Calculated properties

InBi [#129] / LDA / electronic DOS in a window of about ±0.4 eV centered on the Fermi energy: 0.354 states/eV per atom